Calculated properties

Calculations on CO2 adsorbed on silicon (100)-(2×1) with one OH and one H on every dimer, the OH groups lined up on the same side of the row (coverage 0.85 per nm², reacted: 1 of its O on 1 Si, its C on 1 Si, inserted into a surface bond, and in the surface 1 Si-Si bond opened) with rev-vdW-DF2//r2SCAN+rVV10 (remark: not checked against measurements; other products may be lower) yield an E_ads for reactive adsorption from the gas phase (negative if exothermic) of -0.56 eV.
With rev-vdW-DF2//r2SCAN+rVV10, we obtain for SF4 adsorbed on hydroxylated m-HfO2(-111), 2.3 terminal + 2.3 bridging OH nm⁻² (coverage 0.76 per nm², reacted: split into SF3 (on O) and F (on Hf), 1 S-F bond opened) (remark: not checked against measurements; other products may be lower) an E_ads for reactive adsorption from the gas phase (negative if exothermic) of -1.40 eV.
Calculations on acetic acid adsorbed on bare rutile TiO2(110) (coverage 0.87 per nm², reacted: split into C2H3O2 (on Ti) and H (on O), 1 O-H bond opened) with r2SCAN+rVV10 (remark: depends on the slab's thickness; other products may be lower) yield an E_ads for reactive adsorption from the gas phase (negative if exothermic) of -2.32 eV.
With RPBE-D3//r2SCAN+rVV10, we obtain for CF2 adsorbed on dried amorphous SiO2, with strained, exposed Si and 1.4 free OH per nm² (coverage 0.69 per nm², reacted: its C on 1 O and 1 Si, inserted into a surface bond, and in the surface 1 Si-O bond opened) (remark: the same calculation in r2SCAN+rVV10 missed its lab check; one small patch, and a learned potential made the glass; the surface is metastable, as it has a lower form; other products may be lower) an E_ads for reactive adsorption from the gas phase (negative if exothermic) of -2.46 eV.
With vdW-DF2, we obtain for SiHCl3/Mo(110), clean surface (coverage 0.89 per nm², reacted: split into SiH (on Mo) and 3 × Cl (on Mo), 3 Si-Cl bonds opened) (remark: the same calculation in r2SCAN+rVV10 missed its lab check; other products may be lower) an E_ads for reactive adsorption from the gas phase (negative if exothermic) of -4.05 eV.
With HSE06-D3//r2SCAN+rVV10, we obtain for GaMe3 adsorbed on hydroxylated wurtzite ZnO(0001), with 5.6 bridging OH per nm² (coverage 0.92 per nm², reacted: split into GaC2H6 (on O) and CH3 (on Zn), 1 Ga-C bond opened) (remark: not checked against measurements; the slab has an unscreened polarization field; other products may be lower) an E_ads for reactive adsorption from the gas phase (negative if exothermic) of -2.27 eV.
With RPBE-D3//r2SCAN+rVV10, we obtain for SiHMe3 adsorbed on bare α-Al2O3(0001) (coverage 0.73 per nm², reacted: split into SiC2H7 (on Al and O) and CH3 (on Al), 1 Si-C bond opened) (remark: not checked against measurements; other products may be lower) an E_ads for reactive adsorption from the gas phase (negative if exothermic) of -1.17 eV.